Calculated properties

Crystal & Space group & Method & Result \\
\hline
InGa2AlN2P2 & Pm & DFT-r2SCAN & mean distance from Ga to its nearest neighbour 1.993 Å; mean distance from In to its nearest neighbour 2.236 Å \\
As2 Ga3 In3 N3 P1 & P1 & DFT-r2SCAN & mean distance from Ga to its nearest neighbour 2.053 Å \\
Al2 Ga5 In1 N2 P6 & Cm & DFT-r2SCAN & mean distance from Ga to its nearest neighbour 2.124 Å; mean distance from In to its nearest neighbour 2.453 Å \\